Calculated properties

| Crystal | System | Functional | Remark | Result |
|---|---|---|---|---|
| dimerized Si(100)-(2×1), θ(H) = 1 ML, one H on every dimer atom | reaction Si-H* + SiCl4 → Si-SiCl3* + HCl (ligand exchange on a hydrogen-ended surface), surface cell area 1.18 nm² | transition-state theory on HSE06-D3(BJ)//r2SCAN+rVV10 | not checked against measurements | lg(r/s⁻¹) per free surface site, gas → TS, 1 Torr, 100 °C -18.7; lg(r/s⁻¹) per free surface site, gas → TS, 1 Torr, 200 °C -14.3; lg(r/s⁻¹) per free surface site, gas → TS, 1 Torr, 300 °C -11.4; lg(r/s⁻¹) per free surface site, gas → TS, 1 Torr, 400 °C -9.3; log10 of the surface reaction rate constant in s⁻¹, starting from the adsorbed state, at 100 °C -13.1; log10 of the surface reaction rate constant in s⁻¹, starting from the adsorbed state, at 200 °C -7.6 |
| α-cristobalite SiO₂(101) with 4.9 × 10¹⁴ F atoms per cm² | ligand transfer F* + Ga(CH3)3 → CH3* + GaF(CH3)2, which hands CH3 to a top Si atom (originally bonded to 3 O and 1 F), surface unit cell of 1.63 nm² | transition-state theory on HSE06-D3(BJ)//r2SCAN+rVV10 | r2SCAN+rVV10 missed its lab check on barriers | log10 of the pseudo-first-order rate constant in s⁻¹ per free site, from the gas at 1 Torr and 150 °C -9.0; log10 of the pseudo-first-order rate constant in s⁻¹ per free site, from the gas at 1 Torr and 250 °C -7.4; log10 of the pseudo-first-order rate constant in s⁻¹ per free site, from the gas at 1 Torr and 350 °C -6.3; log10 of the surface reaction rate constant in s⁻¹ at 150 °C, from the adsorbed state -1.5; log10 of the surface reaction rate constant in s⁻¹ at 250 °C, from the adsorbed state 0.9; log10 of the surface reaction rate constant in s⁻¹ at 350 °C, from the adsorbed state 2.5 |
| bare TiC(100) surface | etch step NF3(g) → F (on 1 Ti) + NF2 (on 1 Ti) (NF3 breaking its N-F bond), surface unit cell of 1.21 nm² | transition-state theory on RPBE//r2SCAN+rVV10 | not checked against measurements; a structure isn't fully relaxed; the path was followed in a higher electronic state | log10 of the pseudo-first-order rate constant in s⁻¹ per free site, from the gas at 1 Torr and 250 °C -0.1; log10 of the pseudo-first-order rate constant in s⁻¹ per free site, from the gas at 1 Torr and 600 °C 1.3 |
| otherwise H-saturated Ge(110) | reaction SiCl4(g) → SiCl3* + Cl* (dissociative adsorption) at two bonded surface atoms (bare Ge and bare Ge), surface cell area 1.36 nm² | transition-state theory on HSE06-D3(BJ)//r2SCAN+rVV10 | r2SCAN+rVV10 missed its lab check on barriers | lg(r/s⁻¹) per free surface site, gas → TS, 1 Torr, 300 °C 0.0; lg(r/s⁻¹) per free surface site, gas → TS, 1 Torr, 400 °C 0.2; lg(r/s⁻¹) per free surface site, gas → TS, 1 Torr, 500 °C 0.4; log10 of the surface reaction rate constant in s⁻¹, starting from the adsorbed state, at 300 °C 6.6; log10 of the surface reaction rate constant in s⁻¹, starting from the adsorbed state, at 400 °C 7.3; log10 of the surface reaction rate constant in s⁻¹, starting from the adsorbed state, at 500 °C 7.9 |
| otherwise H-covered Si(001)-2×1, with one C atom in the nearest like top site that isn't bonded to the site | reaction Ge2H6(g) → GeH3* + GeH3* (dissociative adsorption) at the two atoms of one dimer (bare Si and bare Si), 2.36 nm² cell | transition-state theory on r2SCAN+rVV10 | this method missed its lab check on barriers; a lower path may exist | lg(r/s⁻¹) per free surface site, gas → TS, 1 Torr, 400 °C 1.3; lg(r/s⁻¹) per free surface site, gas → TS, 1 Torr, 600 °C 1.4; lg(r/s⁻¹) per free surface site, gas → TS, 1 Torr, 800 °C 1.6; lg(r/s⁻¹) per free surface site, gas → TS, 1 Torr, 1000 °C 1.7; log10 of the surface reaction rate constant in s⁻¹, starting from the adsorbed state, at 400 °C 9.3; log10 of the surface reaction rate constant in s⁻¹, starting from the adsorbed state, at 600 °C 10.1 |
| Si(001)-(2×1):H | reaction SnCl2(g) + H* → SnHCl2* (insertion in a surface bond) at a surface Ge atom next to Ge, 2.36 nm² surface cell | transition-state theory on HSE06-D3(BJ)//r2SCAN+rVV10 | not checked against measurements | log_10 r for barrier crossing from the gas phase (r in s⁻¹ per unoccupied site, p = 1 Torr, T = 400 °C) -3.5; log_10 r for barrier crossing from the gas phase (r in s⁻¹ per unoccupied site, p = 1 Torr, T = 600 °C) -2.3; log_10 r for barrier crossing from the gas phase (r in s⁻¹ per unoccupied site, p = 1 Torr, T = 800 °C) -1.5; log_10 r for barrier crossing from the gas phase (r in s⁻¹ per unoccupied site, p = 1 Torr, T = 1000 °C) -0.9; base-10 logarithm of the forward reaction rate constant (s⁻¹) from the adsorbed complex at 400 °C 2.5; base-10 logarithm of the forward reaction rate constant (s⁻¹) from the adsorbed complex at 600 °C 4.9 |
| (0001) surface of β-Si₃N₄ terminated by F (6.0 nm⁻²) and NH (6.0 nm⁻²) | etch step (*N)2SiF2 + HF(g) → (*N)SiF3 + *NH (HF breaking the Si-N back bond; once the site has reacted with 1 HF; the site also has a dative bond to *NH2), 1.50 nm² supercell | transition-state theory on r2SCAN+rVV10 | this method missed its lab check on barriers | common logarithm of the rate in s⁻¹ per empty site for crossing the barrier from the gas at 1 Torr and 25 °C -5.9; common logarithm of the rate in s⁻¹ per empty site for crossing the barrier from the gas at 1 Torr and 250 °C -2.4; common logarithm of the rate in s⁻¹ per empty site for crossing the barrier from the gas at 1 Torr and 600 °C -0.5 |
| Si(001)-(2×1):H with one Sn atom immediately below the reaction site, which is itself not part of the H coverage | reaction SiH2Cl2(g) → SiH2Cl* + Cl* (dissociative adsorption) at the two atoms of one dimer (bare Si and bare Si), surface cell area 2.36 nm² | transition-state theory on RPBE//r2SCAN+rVV10 | r2SCAN+rVV10 missed its lab check on barriers | lg(r/s⁻¹) per free surface site, gas → TS, 1 Torr, 400 °C -1.0; lg(r/s⁻¹) per free surface site, gas → TS, 1 Torr, 600 °C -0.4; lg(r/s⁻¹) per free surface site, gas → TS, 1 Torr, 800 °C 0.0; lg(r/s⁻¹) per free surface site, gas → TS, 1 Torr, 1000 °C 0.3 |